Computed values

## Li2GdScNb20O32 (P1, no. 1)
r2SCAN results
bulk modulus: 128 GPa

## CaPt3 (Pm-3m, no. 221)
r2SCAN results
bulk modulus: 161 GPa

## TiAl2Ge (I-4m2, no. 119)
r2SCAN results
bulk modulus: 115 GPa

## Nb5Ge3 (I4/mcm, no. 140)
PBEsol results
bulk modulus: 195 GPa

## Pa2GeO6 (Cm, no. 8)
r2SCAN results
bulk modulus: 136 GPa

## Mg5TeSe3S (P3m1, no. 156)
r2SCAN results
bulk modulus: 65 GPa

## InI (Cmcm, no. 63)
r2SCAN+rVV10 results
bulk modulus: 19 GPa

## Ti21Ge11 (Amm2, no. 38)
r2SCAN results
bulk modulus: 134 GPa

## Tl3Al5O12 (Ia-3d, no. 230)
r2SCAN results
bulk modulus: 161 GPa

## Hf3TiSi4O16 (P-4m2, no. 115)
r2SCAN results
bulk modulus: 235 GPa

## Ba6Si2O9S (Fm-3m, no. 225)
r2SCAN results
bulk modulus: 72 GPa

## Ba3CaAl8 (Pmma, no. 51)
r2SCAN results
bulk modulus: 41 GPa

## LiY7Cu15TaO32 (P1, no. 1)
r2SCAN+U results
bulk modulus: 173 GPa

## SrY2Se4 (Pnma)
r2SCAN+rVV10 results
bulk modulus: 56 GPa

## HfTiW2C4 (P6_3mc, no. 186)
r2SCAN results
bulk modulus: 322 GPa

## AlGe14Si (R3m, no. 160)
r2SCAN results
bulk modulus: 70 GPa

## La2Se2S (Pnma, no. 62)
r2SCAN+rVV10 results
bulk modulus: 67 GPa

## GeV2MoO10 (P-1)
r2SCAN+U results
bulk modulus: 55 GPa

## Mn5Ga3 (Cmmm, no. 65)
r2SCAN results
bulk modulus: 79 GPa

## Si5B11C5P11 (Pmm2, no. 25)
r2SCAN+rVV10 results
bulk modulus: 186 GPa

## Fe2(SeO3)2(SeO4) (P-1, no. 2)
r2SCAN+U results
bulk modulus: 54 GPa

## AlTaMoO6 (Cmmm)
r2SCAN+rVV10 results
bulk modulus: 258 GPa

## Zn2Al (P-3m1, no. 164)
r2SCAN+rVV10 results
bulk modulus: 92 GPa

## Ti2TaAu2B4 (P21/m)
r2SCAN results
bulk modulus: 206 GPa

## NaTi3Ru3AlTe (I-4m2, no. 119)
PBEsol results
bulk modulus: 89 GPa

## Heusler Ru2TiSn (Fm-3m, no. 225)
r2SCAN results
bulk modulus: 225 GPa

## Zr4Co7Ga (R-3m, no. 166)
r2SCAN results
bulk modulus: 152 GPa

## Hf6In3C4 (P-6m2, no. 187)
r2SCAN results
bulk modulus: 145 GPa

## Sc2TaNbSi4O16 (P-4m2, no. 115)
r2SCAN results
bulk modulus: 235 GPa

## Mg3ZnSc8Se16 (P-4m2)
r2SCAN+rVV10 results
bulk modulus: 66 GPa

## Hf2Pd4Pt9 (P6_3/mcm, no. 193)
r2SCAN results
bulk modulus: 235 GPa

## In4AsSe3 (I4/mmm, no. 139)
r2SCAN+rVV10 results
bulk modulus: 66 GPa